crystal; symmetry; system; functional; remark; result; observed
cubic perovskite CsCaCl3; Pm-3m; -; r2SCAN; -; "mass per unit volume 2.928 g cm⁻³; mean nearest-neighbour (NN) spacing 2.930 angstrom; length of lattice vector a 5.411 angstrom; mean bond length between the Ca site and its 6 nearest neighbours 2.705 angstrom"; density 2.9 g/cm³, a = 5.396 Å (perovskite)
trigonal YNi2P2; P-3m1, #164; lattice parameters set to ScNi2P2 values; PBEsol; -; "electronic density of states near the Fermi level (within about 0.2 eV) 0.650 states/eV per atom; intraband plasma frequency ωp (isotropic average) 4.854 eV; Drude plasma frequency for light polarized in the basal plane 4.794 eV; Drude plasma frequency for light polarized along c 4.972 eV; ρ × λ (directional average) 10.91 10⁻¹⁶ Ω m²; basal-plane ρλ 11.43 10⁻¹⁶ Ω m²"; -
tetragonal HfPdNi2Ge2; P4mm, #99; +1% isotropic strain within the (001) plane; r2SCAN; -; "phonon-limited basal-plane resistivity at room temperature 57.26 uOhm cm; phonon resistivity ρph parallel to c at room temperature 104.1 uOhm cm; electron-phonon coupling parameter 0.898; electron mean free path (EMFP) at room temperature 1.951 nm"; -
orthorhombic MgPt5; Cmmm, #65; +1.5% axial strain along [100] at fixed cross-section; PBEsol; -; "electronic density of states near the Fermi level (within about 0.2 eV) 0.803 states/eV per atom; E_strain 3.336 meV atom⁻¹; uniaxial tensile stress (negative in compression) 4.705 GPa"; -
tetragonal PdNi2Sn; P4/mmm, #123; -; AM05; doubtful: the average over energy may be far from the value at the Fermi level itself, and can even change the other way; electronic density of states near the Fermi level (within about 0.2 eV) 0.613 states/eV per atom; -
hexagonal barium oxide; P63/mmc, #194; -; HSE06; doubtful: it includes the strain energy of another functional's geometry; energy relative to the P63mc phase -61.49 meV atom⁻¹; -
trigonal HfWSe2Te2; P3m1, #156; -; r2SCAN+rVV10; -; "mass per unit volume 8.484 g cm⁻³; mean nearest-neighbour (NN) spacing 2.674 angstrom; length of lattice vector a 3.587 angstrom; unit cell dimension c 13.62 angstrom; mean bond length between the Hf site and its 6 nearest neighbours 2.748 angstrom"; -
tetragonal In2BiP; P-4m2, #115; -; LDA; doubtful: it includes the strain energy of another functional's geometry; excess enthalpy over a mechanical mixture of F-43m InP and F-43m InBi 73.46 meV atom⁻¹; -